Simulation summary

## Cu3Mn in I4/mmm, no. 139
r2SCAN results
ΔEf: -0.03 eV/atom

## InMgScSn in Pmmm, no. 47
r2SCAN results
spectral reflectance R(λ) at 450 nm: 56 %
spectral reflectance R(λ) at 550 nm: 62 %
spectral reflectance R(λ) at 633 nm: 66 %
spectral reflectance R(λ) at 650 nm: 66 %

## AgZn3Al4 in C2/m
r2SCAN results
Fermi-level density of states: 0.33 per eV per atom

## Zr2ZnP in P21/m
r2SCAN results
CIE L*: 73
a* value: 1
b*: 2
C* (CIELAB color): 2

## AsSe2TeY4 in P2/m, no. 10
r²SCAN+rVV10 results
spectral reflectance R(λ) at 450 nm: 19 %
spectral reflectance R(λ) at 550 nm: 15 %
spectral reflectance R(λ) at 633 nm: 36 %
spectral reflectance R(λ) at 650 nm: 43 %

## CrFe6Ge in P4/mmm, no. 123
r2SCAN results
absorption cross section per unit volume of a small sphere in water from 400 to 700 nm: 13 μm²/μm³
absorption cross section per unit volume of a small sphere in water from 700 to 1350 nm: 3.9 μm²/μm³

## Ac2AgCsF8 in P2/m, no. 10
HSE06 results
calculated direct band gap: 5.20 eV
bandgap calculated with spin–orbit coupling (SOC): 5.04 eV
calculated minimum direct band gap with spin-orbit coupling: 5.13 eV

## Ni4RhGa5 in P4/mmm
r2SCAN results
ρλ along the worst axis: 11.6 ×10⁻¹⁶ Ω m²